r²SCAN gives Li (Fm-3m) an ε<sub>2</sub> at 3 eV excluding the intraband (Drude) term of 0.68 and an ε<sub>2</sub> at 5 eV excluding the intraband (Drude) term of 0.71.
r²SCAN predicts that HfZrFe2 (P4/mmm) has a largest spin magnetic moment in an atom-centered sphere of 1.25 μ_B and a min E(other magnetic orders) − min E(altermagnetic orders) of -46 meV per magnetic atom.
r²SCAN predicts that orthorhombic La<sub>6</sub>N<sub>3</sub>S<sub>4</sub>Br (Pnma) has a hole effective mass along [010] of 0.92 m_e and an effective hole mass parallel to a of 7.5 m_e.
r²SCAN predicts that cubic ThNi<sub>4</sub>Cd (F-43m) has an atomic volume of 14.9 A^3/atom.
r²SCAN predicts that monoclinic SrPd<sub>2</sub>Sb<sub>2</sub> (P2<sub>1</sub>/m) has a bandwidth of hyperbolic dispersion of 0.00 eV and an average interband contribution to Im(ε) in the 800–2500 nm range of 35.
r²SCAN predicts that La3Ga4Si4 (C2/m) has a shortest Ga–Si distance of 2.43 Å, a shortest Ga–Ga distance of 2.45 Å, a shortest La–Ga distance of 3.21 Å and a shortest La–Si distance of 3.25 Å.
r²SCAN gives orthorhombic K<sub>3</sub>Ag<sub>2</sub>O<sub>4</sub> (Cmcm) a shortest Ag–O distance of 2.01 Å and a shortest K–O distance of 2.62 Å.
r²SCAN gives orthorhombic Ca<sub>3</sub>Mg<sub>2</sub>In<sub>9</sub> (Immm) an absorption cross section per unit volume of a small sphere in water from 400 to 700 nm of 10 μm²/μm³ and an absorption cross section per unit volume of a small sphere in water from 700 to 1350 nm of 4.4 μm²/μm³.
r2SCAN+U predicts that monoclinic ZnFeO(PO<sub>4</sub>) (Cc) has a computed minimum direct band gap of 2.53 eV.
r²SCAN predicts that orthorhombic CaNi<sub>2</sub>Al<sub>10</sub> (Cmcm) has a reflectance at a wavelength of 450 nm of 67 %, a reflectance at a wavelength of 550 nm of 69 %, a reflectance at a wavelength of 633 nm of 70 % and a reflectance at a wavelength of 650 nm of 70 %.
r²SCAN predicts that tetragonal SmCoSi (P4/nmm) has a maximum atomic-sphere spin moment excluding 4f moments of 0.90 μ_B.
r2SCAN+U gives tetragonal NiNbO<sub>4</sub> (I4<sub>1</sub>md) a hole effective mass m<sub>h</sub>* in the (001) plane of 2.0 m_e and a m<sub>h</sub>* along c of 2.3 m_e.
r²SCAN gives LaRh2GeP (P4/nmm) a shortest Rh–P distance of 2.34 Å, a shortest Rh–Ge distance of 2.51 Å and a shortest La–Rh distance of 3.16 Å.
r2SCAN+rVV10 gives monoclinic KSr<sub>2</sub>YBr<sub>8</sub> (P2/m) an atomic volume of 36.3 A^3/atom.
HSE06 predicts that trigonal KLaMo<sub>2</sub>O<sub>8</sub> (P-3m1) has a computed minimum direct band gap of 5.67 eV and a computed E<sub>g</sub> (with SOC) of 5.61 eV.
r²SCAN predicts that LaMgH5 (Cmcm) has a number of 5d electrons per lanthanum atom in filled states of 2.0, a lanthanum 5d band centre (filled states only, valence band top at zero) of -2.80 eV, a number of 4f electrons per lanthanum atom in filled states of 0.2, a lanthanum 4f band centre (filled states only, valence band top at zero) of -1.24 eV, a number of 1s electrons per hydrogen atom in filled states of 1.3 and a hydrogen 1s band centre (filled states only, valence band top at zero) of -2.69 eV.
r²SCAN predicts that orthorhombic Sc<sub>3</sub>AsP<sub>2</sub> (Pnma) has a Sc 3d PDOS at E<sub>F</sub> (states/eV/Sc atom) of 0.13, an As 4s PDOS at E<sub>F</sub> (states/eV/As atom) of 0.00, an As 4p PDOS at E<sub>F</sub> (states/eV/As atom) of 0.097 and a P 3p PDOS at E<sub>F</sub> (states/eV/P atom) of 0.082.
r²SCAN gives tetragonal MgPd<sub>12</sub>Ga<sub>3</sub> (P4/mmm) a reflectance at a wavelength of 450 nm of 62 %, a reflectance at a wavelength of 550 nm of 64 %, a reflectance at a wavelength of 633 nm of 60 % and a reflectance at a wavelength of 650 nm of 60 %.
r²SCAN predicts that tetragonal Rb<sub>2</sub>K<sub>5</sub>Au<sub>3</sub>O<sub>2</sub> (I4/mmm) has a magnitude of the O quadrupole coupling constant of 0.239 MHz and an O NQR frequency ν<sub>NQR</sub> (highest line) of 0.072 MHz.
r2SCAN+rVV10 predicts that C18H16N4O (C2/c) has an atomic volume of 9.2 A^3/atom.
r2SCAN+U+rVV10 predicts that K2PbCuCl6 (P21/c) has an atomic volume of 26.3 A^3/atom.
r²SCAN predicts that hexagonal CaLaPt<sub>4</sub>In<sub>2</sub> (P-6m2) has a zz component of the Ca electric-field-gradient tensor in its principal axis system of -1.78 ×10²¹ V/m², a calcium electric field gradient (EFG) asymmetry parameter of 0.00, a magnitude of the Ca quadrupole coupling constant of 1.75 MHz, a Ca NQR frequency ν<sub>NQR</sub> (highest line) of 0.375 MHz, a zz component of the La electric-field-gradient tensor in its principal axis system of -7.01 ×10²¹ V/m² and a lanthanum electric field gradient (EFG) asymmetry parameter of 0.00.
r2SCAN shifted to the HSE06 gap gives andalusite (Al<sub>2</sub>SiO<sub>5</sub>) a refractive index extrapolated to infinite wavelength of 1.60, an electronic contribution to the dielectric constant of 2.57, a refractive index at a wavelength of 589 nm of 1.61, a Δn(λ → ∞) of 0.010, a birefringence Δn at 589 nm of 0.011 and an Abbe number of 87. In the lab, Al2SiO5 (Pnnm) shows a refractive index of 1.64 (andalusite, at 589 nm, single value) and a size of the birefringence of 0.01 (andalusite, single crystal, at 589 nm).
r²SCAN predicts that tetragonal Ni<sub>4</sub>RhPt<sub>5</sub> (P4/mmm) has a DOS at E<sub>F</sub> of 0.99 per eV per atom.